According to GGA-PBEsol, a slab cut parallel to the (112̄0) plane of ordered Cd₀.₅Zn₀.₅O (~8 Å thick, indexed on the ordered crystal's axes) has an ionization potential of 5.8 eV.